Calculated properties

| formula | case | method | remark | initial-state O 1s core-level shift (CLS) from the mean O binding energy in the defect-free film [eV] | initial-state chemical shift of the O 1s XPS binding energy from the same atom's defect-free value [eV] |
|---|---|---|---|---|---|
| amorphous InGaZnO4 quenched at 270 K/ps | O atom (bonded to 1 In, 1 Ga and 1 Zn; 3.10 Å from the defect) at an O vacancy holding one H (charge +1; as H on metal; the missing O was bonded to 2 In, 1 Ga and 1 Zn; nearest metals Ga at 1.8 Å, Zn at 2.2 Å, In at 2.6 Å, In at 2.8 Å and Ga at 3.3 Å) | r²SCAN | not checked against measurements; a learned potential made the glass; without the cell's charged background, about 0.2 eV higher per unit of positive charge; with the core hole its sign may differ | 0.14 | 0.18 |